| compound | symmetry | system | functional | result | experiment |
|---|---|---|---|---|---|
| 3R-WS2 | - | - | DFT-LDA | bulk elastic modulus 72 GPa | WS2 (P63/mmc): bulk modulus = 61 GPa |
| Sn2SSe3 | P-3m1 | ordered P-3m1 structure with 12% unlike-atom pairs | PBE+D3(BJ) | calculated density 5.678 g/cm³; mean nearest-neighbour (NN) spacing 2.688 angstrom; cell length a 3.800 angstrom; c-axis length 23.68 angstrom | - |
| TiZrSi2 | Pmmm | - | DFT-LDA | V/N 15.4 Å^3/atom | - |
| MgZnO2 | P3m1 | at 1.5 GPa | GGA-PBEsol | calculated E_gap 1.72 eV | Mg0.5Zn0.5O (alloy): band gap = 4.5 eV (film, metastable solid solution) |